We ran vdW-DF3-opt1 on rhombohedral InSc3S (R-3m, #166) and found that its average DOS within approximately ±0.4 eV of the Fermi level is 0.633 states/eV per atom. When Sc2Co2Si (P-1) is calculated with DFT-PBEsol, the average DOS within approximately ±0.4 eV of the Fermi level is 0.837 states/eV per atom. When Zn_Au in tetragonal Au2Nb3 (I4/mmm, #139) (1 in 10) is calculated with SOGGA, the average DOS within approximately ±0.4 eV of the Fermi level is 0.633 states/eV per atom. When V_Al^{0} (site 2 of 2) in trigonal Al3Ru6TaTi2 (P-3m1, #164) (36-atom cell) is calculated with hybrid DFT (HSE06), the average DOS within approximately ±0.4 eV of the Fermi level is 0.531 states/eV per atom.